First-principles data

HSE06 predicts that a (11-20)-oriented rhombohedral lead hafnate surface (R-3, No. 148) (film 11.0 angstroms in thickness) has a surface formation energy of 0.69 J m⁻².
r2SCAN predicts that a (11-20)-oriented trigonal BeHgMgS3 surface (P3m1, No. 156) (film 7.7 angstroms in thickness) has a surface formation energy of 0.26 J m⁻².
PBEsol gives a (1 1 0)-oriented tetragonal ZnLaSi surface (I41md, No. 109) (film 6.0 angstroms in thickness) a surface formation energy of 1.22 J m⁻².
HSE06 gives the (010) surface of Ag2ClBr (Fmm2) (17.7 Å film) a surface formation energy of 0.08 J m⁻².
PBEsol predicts that a (0 1 0)-oriented monoclinic Zn2CdMgSe4 surface (Cm, No. 8) (film 4.1 angstroms in thickness) has a surface formation energy of 0.33 J m⁻².
LDA predicts that a (1 1 1)-oriented cubic Cs2PoI6 surface (Fm-3m, No. 225) (film 6.8 angstroms in thickness) (remark: doubtful: it includes the strain energy of another functional's geometry) has a surface formation energy of 0.09 J m⁻².
r2SCAN predicts that a (1 0 0)-oriented tetragonal Zn4Mg5 surface (I4/mmm, No. 139) (film 13.1 angstroms in thickness) has a surface formation energy of 0.78 J m⁻².
r2SCAN gives a (1 0 0)-oriented tetragonal W4Ti surface (I4/m, No. 87) (film 10.6 angstroms in thickness) a surface formation energy of 3.59 J m⁻².